harmonic transition-state theory on rev-vdW-DF2 run on reaction Ru(PhEt)* + O* → Ru(cyclo[C(CHCH3)CHCHCHCHCH])* + OH* on Ru(0001), PhEt: ethylbenzene (remark: this method missed its lab check on barriers; an adsorbate's ring lies on the surface, and has nearly left its metal; the barrier may be too low, as DFT didn't follow the whole path) finished: log10(k_rev/s⁻¹) at 300 °C, per site at unit coverages = 2.6
harmonic transition-state theory on rev-vdW-DF2 run on dissociation step *Pt(CH₃)(CO)₂ → *Pt(CH₃)(CO) + *CO on the (111) facet of Pt (remark: this method missed its lab check on barriers) finished: log10(k_rev/s⁻¹) at 300 °C, per site at unit coverages = 8.6
harmonic transition-state theory on RPBE//rev-vdW-DF2 run on the reaction Rh(hfac)* + O* → Rh* + CF3C(O)2CHC(CF3)O* on Rh(100), hfac: hexafluoroacetylacetonate (remark: the saddle is only one stage's, and another may be higher; the barrier may be too low, as DFT didn't follow the whole path; the barrier may be far too high, as the path may not begin at the reactant's lowest pose; DFT didn't follow the whole path) finished: log10(k_rev/s⁻¹) at 300 °C, per site at unit coverages = 6.3
harmonic transition-state theory on r2SCAN+rVV10//rev-vdW-DF2 run on surface reaction SiH₂I₂(ads) → SiHI₂(ads) + H(ads) on Co/Si-terminated CoSi(100) initially covered with 5.1 I adatoms per nm², slab area 1.17 × 10⁻¹⁴ cm² per cell (remark: the same calculation in rev-vdW-DF2 missed its lab check on clean surfaces' barriers; the layer rearranges into a higher form than its reference, and a lower one may exist; the search may have missed a lower arrangement of the layer; the slab's lower magnetic state isn't used) finished: log10(k_rev/s⁻¹) at 300 °C, per site at unit coverages = 11.4